beta-yttrium disilicate, Pd dopant on an Y site (Pd_Y), 1 of 6 replaced by GW (G0W0@r2SCAN) -> calculated energy gap between occupied and unoccupied states 2.865 eV
ordered W0.5Mo0.5S0.75Te1.25 [P3m1], Cl dopant on a S site (Cl_S) (site 3 of 3), 1 of 12 replaced by rVV10 -> calculated energy gap between occupied and unoccupied states 0.000 eV
beta-copper tetraborate, Al dopant on a B site (Al_B) (site 2 of 2), 1 of 16 replaced by HSE06 -> calculated energy gap between occupied and unoccupied states 3.929 eV, total spin moment per cell 4 μ_B, highest spin magnetic moment among all atomic sites 0.799 μ_B
Ga5AlP5Sb [Pmm2], Sn dopant on a P site (Sn_P) (site 2 of 5), doped with 10% tin by HSE06 -> calculated energy gap between occupied and unoccupied states 0.000 eV
ordered TiPtGe0.75Si0.25 [R3m], Cu dopant on a Pt site (Cu_Pt) (site 4 of 4), 1 of 12 replaced by HISS -> calculated energy gap between occupied and unoccupied states 0.000 eV
Tl2PdCl3Br [Amm2], Pb dopant on a Tl site (Pb_Tl), 1 of 8 replaced by TASK -> calculated energy gap between occupied and unoccupied states 0.000 eV
NaLi2CrO4 [I-42m], neutral Li on the Cr site (Li_Cr), 32 atoms/cell by HSE06 -> calculated energy gap between occupied and unoccupied states 1.251 eV, total spin moment per cell 3 μ_B, highest spin magnetic moment among all atomic sites 0.939 μ_B
In5GaP3As3 [Cm] by vdW-DF-C09 -> calculated energy gap between occupied and unoccupied states 0.132 eV
ordered Sn0.125Ge0.625Si0.25 [Pm], neutral Si monovacancy (V_Si) (site 2 of 2), 32 atoms/cell by vdW-DF3-opt2 -> calculated energy gap between occupied and unoccupied states 0.000 eV
ordered Sn0.4375Ge0.375Si0.1875 [Pm], In dopant on a Sn site (In_Sn) (site 1 of 7), 1 of 14 replaced by HSE06 -> calculated energy gap between occupied and unoccupied states 0.000 eV
ordered PbSnS1.5Se0.5 [P4mm] by HSE06 -> calculated energy gap between occupied and unoccupied states 0.214 eV
ordered Ga1.5Al1.5NP2 [Pm], neutral Al monovacancy (V_Al) (site 1 of 3), 24 atoms/cell by HSE06 (remark: doubtful: the moment doesn't fit the electron count, so bands are partly filled on this k-mesh) -> calculated energy gap between occupied and unoccupied states 0.000 eV, total spin moment per cell 2 μ_B, highest spin magnetic moment among all atomic sites 0.311 μ_B
ordered In0.25Ga0.75P0.25As0.75 [P3m1] by PBEsol -> calculated energy gap between occupied and unoccupied states 0.000 eV
CaPtP [Pmc2_1], neutral Pt monovacancy (V_Pt) (site 1 of 2), 24 atoms/cell by r2SCAN-L -> calculated energy gap between occupied and unoccupied states 0.000 eV
Mg4Zn4S5Te3 [P3m1], Bi substituting for Te (site 3 of 3), 1 in 9 by LDA -> calculated energy gap between occupied and unoccupied states 0.000 eV
CaV2O5 [P2_1/m], Cl dopant on an O site (Cl_O) (next to 3 V), 1 of 20 replaced by PBEsol (remark: doubtful: it relaxed to a cell whose proportions differ from the given one's by over 8%) -> calculated energy gap between occupied and unoccupied states 0.116 eV